Calculated properties

Task: estimate the PBEsol result for HfZrSiP (R3m) (remark: without LO-TO splitting).
Answer: highest Γ-point phonon frequency 373 cm^-1

Task: estimate the evGW@r2SCAN result for K5CuO4 (C2/m).
Answer: calculated bandgap 2.98 eV

Q: What does HSE06 give for Ti4PtZn (Cmmm)?
A: The Debye temperature from elastic wave velocities is 338.9 K.

Task: estimate the PBEsol result for Cr4N (Cmmm) (2.5 GPa).
Answer: atomic volume 10.1 Å^3/atom

Task: estimate the rev-vdW-DF2 result for MgNa2SnTe4 (I-4).
Answer: hole eff. mass (directional harmonic avg.) 0.459 m_e

Q: What does r2SCAN give for La2ZnPtO6 (R-3)?
A: The static dielectric constant κ is 27.1.

Task: estimate the PBEsol result for orthorhombic perovskite calcium titanate.
Answer: average high-frequency dielectric constant 6.285 and orientationally averaged refractive index in the long-wavelength limit 2.507
In the lab, CaTiO3 (Pnma) shows an electronic permittivity of 6 (square of refractive index) and a refractive index of 2.38 (perovskite, at 589 nm, single value).

Task: estimate the PBEsol result for AgBa2ReO6 (Fm-3m).
Answer: optical anisotropy Δn (ne − no) 0.000